According to r²SCAN ΔSCF on r²SCAN+rVV10 geometries, a C atom (bonded to H, 2 C and Ru, and to Hf of the surface; one of 2 alike) of intact adsorbed Ru(EtCp)2 on bare, unpassivated (001) surface of the monoclinic polymorph of HfO2 (adsorbate coverage of 0.95 per nm²) (remark: not checked against measurements; the surface is metastable, as it has a lower form; partly dissociated, with a bond stretched by over 18%; a bond of the surface opens) has a core-level C 1s binding-energy shift (relative to C bonded to H, 2 C and Ru in gaseous Ru(EtCp)2, a mean over 2 such atoms) of 0.14 eV, an initial-state part of the C 1s shift (relative to C bonded to H, 2 C and Ru in gaseous Ru(EtCp)2, a mean over 2 such atoms) of 1.31 eV and a final-state (screening) part of the C 1s shift (relative to C bonded to H, 2 C and Ru in gaseous Ru(EtCp)2, a mean over 2 such atoms) of -1.17 eV.
At the PBEsol ΔSCF on r²SCAN+rVV10 geometries level, a C atom (in CH3F4W; bonded to 3 H and W) of the adsorbed product of the step O-WF5* + AlMe3 → O-WMeF4* + AlMe2F (earlier: WF6 binds at O-H and loses F as HF) on α-cristobalite SiO2(101) slab with single (Q3) silanols at a coverage of 4.9 nm⁻² (adsorbate coverage of 0.61 per nm²) (remark: not checked against measurements; the product may have lower forms) shows a core-level C 1s binding-energy shift (relative to C bonded to 3 H and Al in gaseous AlMe3) of 0.29 eV.
At the HSE06 ΔSCF on r²SCAN+rVV10 geometries level, a C atom (bonded to 3 H and C) of intact adsorbed EtOH on 4H-SiC (11-20), clean (adsorbate coverage of 0.93 per nm²) (remark: not checked against measurements; at best metastable, as a reacted form is lower) shows a core-level C 1s binding-energy shift (relative to C bonded to 3 H and C in gaseous EtOH) of 0.19 eV.
At the r²SCAN ΔSCF on r²SCAN+rVV10 geometries level, a C atom (bonded to 2 H and 2 C) of intact adsorbed (3-dimethylaminopropyl)dimethylindium on clean Cu(111) surface (adsorbate coverage of 1.14 per nm²) (remark: not checked against measurements; partly dissociated, with a bond stretched by over 18%; at best metastable, as a reacted form is lower) shows a core-level C 1s binding-energy shift (relative to C bonded to 2 H and 2 C in gaseous InMe2(dmp), after adding the adsorbate-free surface's work function) of -1.24 eV, an initial-state part of the C 1s shift (relative to C bonded to 2 H and 2 C in gaseous InMe2(dmp), after adding the adsorbate-free surface's work function) of 0.94 eV and a final-state (screening) part of the C 1s shift (relative to C bonded to 2 H and 2 C in gaseous InMe2(dmp), after adding the adsorbate-free surface's work function) of -2.18 eV.
According to PBEsol ΔSCF on HSE06 geometries, a C atom (bonded to 1 O at 1.43 Å and 3 Si at 1.90 to 1.95 Å; 3.0 Å from the defect's centre; 0.8 Å into the 4H-SiC from the interface at the C face (000-1) of 4H-SiC) at interstitial H (charge +1; at the interface at the C face (000-1) of 4H-SiC) in a stack of nitrogen-containing SiO2 on the ±(0001) surfaces of 4H-SiC (remark: atoms' shifts narrowly missed their lab check; one small model of the interface) has a core-level C 1s binding-energy shift (relative to the same atom without the defect) of 0.48 eV, an initial-state part of the C 1s shift (relative to the same atom without the defect) of 0.51 eV and a final-state (screening) part of the C 1s shift (relative to the same atom without the defect) of -0.03 eV.
According to PBEsol ΔSCF on r²SCAN+rVV10 geometries, a C atom (bonded to O and Co) of intact adsorbed Co(CO)3(NO) on clean Ru(0001) surface (adsorbate coverage of 0.99 per nm²) (remark: not checked against measurements; partly dissociated, with a bond stretched by over 18%) has a core-level C 1s binding-energy shift (relative to C bonded to O and Co in gaseous Co(CO)3(NO), after adding the adsorbate-free surface's work function) of -2.81 eV.
According to PBEsol ΔSCF on r²SCAN+rVV10 geometries, a C atom (in a molecule with no bond to the surface; bonded to 3 H and C; one of 3 alike) of intact adsorbed (2,4-dimethylpentadienyl)(ethylcyclopentadienyl)ruthenium on β-Si3N4(0001) with 6.0 NH2 and 6.0 NH per nm² (coverage 0.67 per nm²) (remark: not checked against measurements) has a core-level C 1s binding-energy shift (relative to C bonded to 3 H and C in gaseous Ru(EtCp)(dmpd), C-C 1.50 Å) of -0.51 eV.
At the r²SCAN ΔSCF on r²SCAN+rVV10 geometries level, a C atom (in a molecule with no bond to the surface; bonded to 2 H and 2 C) of intact adsorbed (2,4-dimethylpentadienyl)(ethylcyclopentadienyl)ruthenium on hydroxylated (0001) surface of α-Al2O3 with a bridging OH density of 15.3 nm⁻² (adsorbate coverage of 0.73 per nm²) (remark: not checked against measurements) shows a core-level C 1s binding-energy shift (relative to C bonded to 2 H and 2 C in gaseous Ru(EtCp)(dmpd)) of -0.77 eV, an initial-state part of the C 1s shift (relative to C bonded to 2 H and 2 C in gaseous Ru(EtCp)(dmpd)) of -0.11 eV and a final-state (screening) part of the C 1s shift (relative to C bonded to 2 H and 2 C in gaseous Ru(EtCp)(dmpd)) of -0.66 eV.